DFT results

At the HSE06 on r²SCAN geometries level, an O atom (bonded to 2 In and 1 Zn; 3.48 Å from the defect) at interstitial H (charge +1; as a hydroxyl; nearest metals Zn at 2.6 Å, Zn at 2.6 Å and In at 3.1 Å) in InGaZnO4 (amorphous, low density, 4.75 g/cm³) (remark: such values missed their lab check; a learned potential made the glass) shows a quadrupole coupling C_Q of ¹⁷O of 5.10 MHz.